DFT results

cubic silver bismuth disulfide in Fd-3m was studied in r2SCAN+rVV10, where its conduction-band effective mass equals 0.27 m_e.